First-principles data

We ran ωB97M(2)//PBE0-D3(BJ) on the gas-phase reaction Ni(CO)3(NMe3) → Ni(CO)2(NMe3) + CO (remark: this method missed its lab check) and found that its bond dissociation enthalpy at 298 K is 141.9 kJ/mol.